First-principles data

Bi3InSTe5 (space group Cm)
functional: r²SCAN
remark: doubtful: it includes the strain energy of another functional's geometry
E_form: -0.32 eV per atom

intermetallic Hf3In (space group P6_3/mmc)
functional: MACE-MPA-0 (machine-learned potential)
E_form: -0.13 eV per atom

Sr2Fe2BiSbN (space group Cm)
functional: r²SCAN
remark: doubtful: it includes the strain energy of another functional's geometry
E_form: -0.57 eV per atom

intermetallic Pd3In2Sn3 (space group R-3m)
functional: LDA
E_form: -0.18 eV per atom

RuBi4Cl2 (space group I4/m)
functional: LDA
remark: doubtful: it includes the strain energy of another functional's geometry
E_form: -0.44 eV per atom

lead yttrium telluride Pb3YTe4 (space group Cmmm)
functional: HSE06
E_form: -0.70 eV per atom

vanadium silicide V2Si (space group I4/mmm)
functional: PBEsol
E_form: -0.49 eV per atom

As2STe2 (space group P2/m)
functional: SevenNet-0+D3(BJ) (machine-learned potential)
E_form: -0.04 eV per atom